Calculated properties

Formula, Space group, Method, Calculated energy gap [eV]
barium platinate (BaPtO3), "P6_3mc, No. 186", an optimally tuned hybrid with spin-orbit coupling, 3.89
pyrochlore scandium disilicate, "Fd-3m, No. 227", GW (G0W0@r2SCAN), 6.78
Cs2RuO4, Pnma, HSE06, 2.70
Ra3CaN2F2, "Cm, No. 8", HSE06, 1.87